Computed values

## chalcopyrite-type ZnSnSb$_{2}$
PBE0 results
calculated band gap: 1.01 eV
experimental value: band gap = 0.4 eV (chalcopyrite)

## Si$_{4}$GeSn$_{3}$ [P2, no. 3]
GFN1-xTB (tight binding) results
bulk modulus B: 69 GPa

## WIr2 [Cmcm]
SevenNet-0 (machine-learned potential) results
mean atomic volume: 14.9 Å³ per atom

## Zr-Au compound ZrAu$_{4}$ [I4/m, no. 87]
PET-OMat-S (machine-learned potential) results
elastic tensor component C$_{44}$: 51.99 GPa
Poisson's ratio from the Hill-averaged bulk and shear moduli: 0.380
longitudinal acoustic velocity (polycrystalline average): 3.467 km/s
polycrystalline transverse sound velocity: 1.528 km/s
Debye temperature from elastic wave velocities: 194.6 K